MgHg2ZnSe4 (P-4m2) | SevenNet-l3i5 (machine-learned potential) | mean atomic volume 28.0 Å³ per atom
LiMg2Ag (Fm-3m) | vdW-DF-C09 | mean atomic volume 18.1 Å³ per atom